| Formula | Symmetry | System | Theory | Result | experimental value |
|---|---|---|---|---|---|
| InGa3Al4Se8 | P3m1 | Fe substituting for Ga (site 3 of 3), 1 in 9 | r²SCAN+D3(BJ) | lattice parameter a 3.788 Å; cell parameter along the c axis 32.41 Å; average of the 4 shortest interatomic distances from the doping site 2.405 Å; volume change per atom -0.318 % | - |
| cubic Ti₃Sb | Pm3̄m | - | DFT-PBEsol | lattice parameter a 4.101 Å; theoretical density 6.391 g cm⁻³; nearest-neighbor distance averaged over all atoms 2.900 Å; minimum nearest-neighbour distance 2.900 Å | - |
| NaSmSe2 | R-3m | - | DFT-PBEsol | lattice parameter a 4.205 Å; cell parameter along the c axis 20.39 Å; theoretical density 5.287 g cm⁻³; nearest-neighbor distance averaged over all atoms 2.931 Å; minimum nearest-neighbour distance 2.897 Å | a = 4.202, c = 20.8 Å (NaFeO2 type) |
| orthorhombic AgHgSI | P2₁2₁2₁ | - | DFT-r2SCAN | lattice parameter a 7.151 Å; b 7.792 Å; cell parameter along the c axis 8.629 Å | - |
| K2BaSnI6 | R3 | Ca substituting for K (site 1 of 2), 1 in 6 | DFT-r2SCAN | lattice parameter a 8.657 Å; cell parameter along the c axis 22.50 Å; average of the 6 shortest interatomic distances from the doping site 3.183 Å; volume change per atom -0.952 % | - |
| Ni15Sn4Sb | P4/mmm | Bi substituting for Sn (site 1 of 2), 25% Bi | DFT-r2SCAN | lattice parameter a 3.710 Å; cell parameter along the c axis 18.52 Å; average of the 12 shortest interatomic distances from the doping site 2.664 Å; volume change per atom 1.650 % | - |
| Hf2CuZn6 | P-3m1 | - | DFT-r2SCAN | lattice parameter a 5.350 Å; cell parameter along the c axis 5.581 Å | - |
| tetragonal ZrPt₆Al | P4/mmm | - | DFT-r2SCAN | lattice parameter a 3.976 Å; cell parameter along the c axis 7.860 Å | - |